compound  system  method  remark  result
low-density a-InGaZnO$_4$ (ρ = 5.24 g/cm³)  O atom (neighbours Ga at 1.88 Å (which has 4 O), In at 2.10 Å (6 O), Zn at 2.22 Å (5 O), In at 2.36 Å (5 O); 2.82 Å from the defect) at an O vacancy (charge +2; the missing O was bonded to 1 In, 1 Ga and 2 Zn; nearest metals In at 2.3 Å, Zn at 2.4 Å, Zn at 2.5 Å, Ga at 2.8 Å and Zn at 3.4 Å)  LAK ΔSCF on r²SCAN geometries  not checked against measurements; a learned potential made the glass; without the cell's charged background, about 0.2 eV higher per unit of positive charge  O 1s core-level shift (CLS) from the mean O binding energy in the pristine film 0.31 eV
(101) face of alpha-cristobalite SiO$_2$ with 2.4 O-bound trimethylsilyl groups and 2.4 OH groups per square nanometre  O atom (in a molecule with no bond to the surface; bonded to C; accepting an H bond from O) of intact adsorbed HCOOH, adsorption density 0.61 nm⁻²  HSE06 ΔSCF on r²SCAN+rVV10 geometries  not checked against measurements; one of several forms of this termination; at best metastable, as a reacted form is lower  O 1s core-level shift with respect to C-bound O in gaseous HCOOH -1.40 eV